Computed values

According to MACE-MPA-0 (machine-learned potential), a neutral gallium-on-arsenic antisite defect (next to 1 B) in GaBAs2 [R3m, No. 160] (28-atom supercell, elemental reference states) has a ΔE_f of 0.80 eV.

At the DFT (PBE) level, a neutral carbon vacancy defect (site 2 of 2) in tin monocarbide (SnC) [P63mc, No. 186] (32-atom simulation cell, Sn-rich chemical potentials) (remark: doubtful) shows a ΔE_f of 1.85 eV.